{"formula": "hexagonal InLiC12", "sg": "P6/mmm", "xc": "GFN1-xTB (tight binding)", "density of states within about 0.4 eV of the Fermi level [states/eV per atom]": 0.184}
{"formula": "trigonal ordered PtS0.75Se1.25", "sg": "P3m1", "case": "shear strain of +1.5% between the [0001] and [1-100] directions", "xc": "rev-vdW-DF2", "density of states within about 0.4 eV of the Fermi level [states/eV per atom]": 0.219, "energy relative to the unstrained cell [meV/atom]": 0.468, "shear stress [GPa]": 0.503}
{"formula": "hexagonal VCrAs2Cl2", "sg": "P-6m2", "case": "at the lattice parameters of CrTaAs2Cl2", "xc": "rev-vdW-DF2", "density of states within about 0.4 eV of the Fermi level [states/eV per atom]": 0.574, "spin polarisation near the Fermi level [%]": 27.96, "largest spin moment on one atom [μB]": 0.740}
{"formula": "monoclinic TiSiGe", "sg": "C2/m", "case": "under biaxial strain of +2.4% in the (001) plane", "xc": "DFT-LDA", "density of states within about 0.4 eV of the Fermi level [states/eV per atom]": 0.355, "energy relative to the unstrained cell [meV/atom]": 13.12, "mean in-plane stress, positive in tension [GPa]": 5.686}